YZrNi4Al2 [P-6m2]; r2SCAN; resistivity at 300 K: 25.7 μΩ cm
trigonal BaZrWO₆ [P312, trigonal]; PBEsol; mean electron effective mass: 2.21 electron masses
orthorhombic ReMoB₂ [Amm2, orthorhombic], fixed ReCrB₂ cell; PBEsol; density of states within about 0.2 eV of the Fermi level: 0.386 states/eV per atom; mean Fermi velocity: 6.915 10⁵ m/s
hexagonal LiTaO₂ [P6₃/mmc, hexagonal]; LDA (remark: without LO-TO splitting); highest zone-center phonon frequency: 693 cm⁻¹
rhombohedral In₃GaSe₃S [R3m, rhombohedral]; r2SCAN+D3(BJ); lowest optical phonon at the zone centre (negative if imaginary): 17.89 cm⁻¹
rhombohedral V₄Cr [R-3m, rhombohedral]; r2SCAN; lowest optical phonon at the zone centre (negative if imaginary): 218.2 cm⁻¹
trigonal CoPdNi₄ [P3m1, trigonal], [11-20] axis strained uniaxially by +1.2%; LDA; net magnetic moment: 0.73 μB per atom
tetragonal AuCuGa₂Se₄ [I-4, tetragonal], fixed AuCuIn₂Se₄ cell; r2SCAN (remark: without LO-TO splitting); highest zone-center phonon frequency: 203 cm⁻¹
Ta3Mo5 [Fmmm]; PBEsol; lowest optical phonon at the zone centre (negative if imaginary): 135.5 cm⁻¹; electron-phonon coupling constant λ: 0.259; electrons' mean free path at 300 K: 17.64 nm
Fr2MoCuI6 [Fm-3m], at 1 GPa; PBEsol (remark: not the ground state); largest spin moment on one atom: 2.357 μB
VMoSi [Ima2]; r2SCAN; density: 7.025 g/cm³; mean distance to the nearest neighbour: 2.482 Å; lattice constant a: 4.889 Å; lattice constant b: 5.819 Å; lattice constant c: 5.815 Å; mean distance from the V site to its 15 nearest neighbours: 2.867 Å
monoclinic InGa₂AlSb₄ [Cm, monoclinic]; PET-OMAD-S (machine-learned potential); formation energy: -0.10 eV per atom
tetragonal Ga₄Al₂P₃As₃ [P-4m2, tetragonal]; PBEsol; calculated band gap: 1.13 eV
orthorhombic Hf₂Ta₂CN₂ [Imm2, orthorhombic]; PET-OMat-S (machine-learned potential); bulk modulus: 243 GPa
Mg3CaO4 [Pmmm]; HSE06; density: 3.497 g/cm³; mean distance to the nearest neighbour: 2.129 Å; lattice constant a: 3.066 Å; lattice constant b: 4.425 Å; lattice constant c: 6.196 Å; mean distance from the Ca site to its 6 nearest neighbours: 2.262 Å
cubic Y₂Rh₆BC [Fm-3m, cubic]; MS1; volume: 14.4 Å³ per atom
rhombohedral CrSe₂ (chromium diselenide) [R-3m, rhombohedral]; r2SCAN+rVV10; net magnetic moment: 0.76 μB per atom
SrCoSi6 [P4/mmm]; PET-OMat-S (machine-learned potential); volume: 16.7 Å³ per atom
rhombohedral ZnY₂GeO₆ [R-3, rhombohedral]; PBEsol (remark: doubtful); hole mass (harmonic mean over directions): 1.708 m_e
orthorhombic CoNi₂ [Fmmm, orthorhombic]; PBEsol+SOC; net magnetic moment: 0.96 μB per atom
tetragonal Ba₂Zn₂AsSbF₂ [P4mm, tetragonal], [100] axis strained uniaxially by -1%; LDA; volume: 21.1 Å³ per atom
cubic ZrRh₃B [Pm-3m, cubic]; GAM; formation energy: -0.74 eV per atom
tetragonal Hf₂RhNi [P4/mmm, tetragonal]; vdW-DF-cx; formation energy: -0.63 eV per atom
cubic MgYCu₄ [F-43m, cubic]; HSE06 (remark: without LO-TO splitting); highest zone-center phonon frequency: 242 cm⁻¹
tetragonal Zr₂RuIn [P4/mmm, tetragonal], 8 GPa; r2SCAN; change in volume: -5.671 %
Mg3Hf3NiPd5 [Cmm2]; SOGGA; density of states within about 0.4 eV of the Fermi level: 0.582 states/eV per atom; energy of mixing from MgHfPd2 and MgHfNi2 in the P4/mmm structure: 1.653 meV/atom
Hg2STe [I-42d]; r2SCAN; elastic constant C44: 22.05 GPa; Poisson's ratio (Hill average): 0.367; longitudinal speed of sound in a polycrystal: 2.962 km/s; transverse speed of sound in a polycrystal: 1.359 km/s; elastic Debye temperature: 145.9 K
tetragonal ScAl₄As₅ [I-4, tetragonal]; MACE-MPA-0 (machine-learned potential); shear modulus (Hill average): 20.42 GPa; Young's modulus (Hill average): 55.92 GPa; elastic constant C11: 92.77 GPa; elastic constant C12: 57.00 GPa; elastic constant C13: 62.85 GPa; elastic constant C33: 90.27 GPa
rhombohedral Cs₃AuSeS [R3c, rhombohedral]; HLE16; hole mass (harmonic mean over directions): 3.526 m_e
cubic CrTiCoSi [F-43m, cubic], fixed CrMnCoSi cell; PBEsol+DMFT; largest lasting moment of a d shell in the paramagnet: 0.782 μB; largest instantaneous moment of a d shell: 1.924 μB; mass enhancement of the quasiparticles: 1.505
Sr2SeI2 [P-3m1]; r2SCAN+D3(BJ); mean electron effective mass: 0.56 electron masses
rhombohedral Fe₂Ni₂Ga [R-3m, rhombohedral], fixed Fe₂Ni₂Al cell; r2SCAN; net magnetic moment: 1.32 μB per atom